Calculated properties

We ran PBEsol on HSE06 geometries on the point defect Y_Si in β-Si3N4 (space group P63/m) (charge +1, spin 1, about Cs symmetry, nucleus: Si with 4 N at 1.73 to 1.75 Å, 3.32 Å from the atom with the most spin, mean of 2 alike) (remark: the isotropic part lacks core polarization) and found that its ²⁹Si Fermi contact term is 2.86 MHz and its axial spin-dipolar term b of the ²⁹Si A-tensor (A∥ = a_iso + 2b) is -0.38 MHz.
When the point defect Ni_Si in c-Si (charge -1, spin 1/2, about Cs symmetry, nucleus: Si with 4 Si at 2.36 to 2.39 Å, 3.86 Å from the atom with the most spin, mean of 2 alike) is calculated with PBEsol on HSE06 geometries (remark: not the lowest state that a search found; the ground state is unsure; the isotropic part lacks core polarization), the ²⁹Si Fermi contact term is 1.98 MHz and the axial spin-dipolar term b of the ²⁹Si A-tensor (A∥ = a_iso + 2b) is 0.38 MHz.
We ran r2SCAN on HSE06 geometries on P on Si's site in Si2N2O (space group Cmc21) (charge -2, spin 1/2, about C1 symmetry, nucleus: Si with 1 O at 1.63 Å and 3 N at 1.72 to 1.76 Å, 3.13 Å from the atom with the most spin) (remark: this charge is never the stable one; the isotropic part lacks core polarization) and found that its ²⁹Si Fermi contact term is -12.2 MHz and its axial spin-dipolar term b of the ²⁹Si A-tensor (A∥ = a_iso + 2b) is -1.48 MHz.
We ran r2SCAN on HSE06 geometries on the point defect Ge_Si in low quartz (SiO2) (charge -1, spin 1/2, about C1 symmetry, nucleus: Si with 4 O at 1.60 to 1.64 Å, 2.97 Å from the atom with the most spin) (remark: a lower, rearranged state exists; the isotropic part lacks core polarization) and found that its ²⁹Si Fermi contact term is 10.3 MHz and its axial spin-dipolar term b of the ²⁹Si A-tensor (A∥ = a_iso + 2b) is -0.55 MHz.
We ran r2SCAN on HSE06 geometries on P on Si's site next to a vacancy of Si in 4H-SiC (space group P63mc) (4H polytype, charge 0, spin 3/2, on the hexagonal site of Si and the quasi-cubic site of Si, about Cs symmetry, nucleus: Si with 4 C at 1.83 to 1.91 Å, 1.83 Å from the atom with the most spin) (remark: the isotropic part lacks core polarization) and found that its ²⁹Si Fermi contact term is 10.2 MHz and its axial spin-dipolar term b of the ²⁹Si A-tensor (A∥ = a_iso + 2b) is -0.17 MHz.
When a nearest-neighbor H_i–V_O pair in hafnon (HfSiO4) (charge -2, spin 1/2, about C1 symmetry, nucleus: Si with 4 O at 1.58 to 1.64 Å, 3.23 Å from the atom with the most spin) is calculated with PBEsol on HSE06 geometries (remark: the isotropic part lacks core polarization), the ²⁹Si Fermi contact term is -14.1 MHz and the axial spin-dipolar term b of the ²⁹Si A-tensor (A∥ = a_iso + 2b) is -1.04 MHz.
When a nearest-neighbor O_i–Si_In pair in bixbyite In2O3 (charge 0, spin 1/2, on the In site with 6 O at a mean 2.19 Å, about C1 symmetry, nucleus: Si with 4 O at 1.62 to 1.68 Å, part of the defect, 3.49 Å from the atom with the most spin) is calculated with PBEsol on HSE06 geometries (remark: this charge is never the stable one; the isotropic part lacks core polarization), the ²⁹Si Fermi contact term is -9.23 MHz and the axial spin-dipolar term b of the ²⁹Si A-tensor (A∥ = a_iso + 2b) is -3.74 MHz.
We ran HSE on a nearest-neighbor H_i–V_Si pair in zinc-blende Si0.5Ge0.5 (an ordered alloy, charge 0, spin 1/2, about Cs symmetry, nucleus: Si with 4 Ge at 2.40 to 2.41 Å, 6.08 Å from the atom with the most spin, mean of 2 alike) (remark: the isotropic part lacks core polarization) and found that its ²⁹Si Fermi contact term is -12.0 MHz and its axial spin-dipolar term b of the ²⁹Si A-tensor (A∥ = a_iso + 2b) is -2.43 MHz.